monoclinic TiZr<sub>2</sub>Cu<sub>3</sub>N<sub>6</sub> (C2/m) by DFT-r2SCAN => lowest zone-centre optic mode frequency (negative when imaginary) -96.71 cm-1